La2CuAg3Sn4 in P-4m2 | r²SCAN | mean net atomic charge of La from Bader analysis 1.55 e | mean net atomic charge of Cu from Bader analysis -0.31 e | mean net atomic charge of Ag from Bader analysis -0.62 e | mean net atomic charge of Sn from Bader analysis -0.24 e
Sn4Cu2NbHf in P4mm | r²SCAN | occupation n_5s per Sn atom 1.3 | tin 5s band centre (filled states only, Fermi level at zero) -8.03 eV | occupation n_5p per Sn atom 2.8 | tin 5p band centre (filled states only, Fermi level at zero) -3.57 eV
Zn2Cu4MnTi in P4/mmm | r²SCAN | resistivity–mean free path product along the worst axis 25.8 ×10⁻¹⁶ Ω m²
IrPd5Se12 in C2/m | r²SCAN+rVV10 | average volume per atom 20.9 Å³/atom